DFT results

1. NH₃-covered Rh(100), 1.16 nm² cell: harmonic free energies on RPBE//rev-vdW-DF2 (remark: rough, and ignores reactions) equilibrium surface coverage at 200 °C under 10 Pa of NH₃ 0.0 per nm², equilibrium surface coverage at 300 °C under 10 Pa of NH₃ 0.0 per nm², equilibrium surface coverage at 400 °C under 10 Pa of NH₃ 0.0 per nm²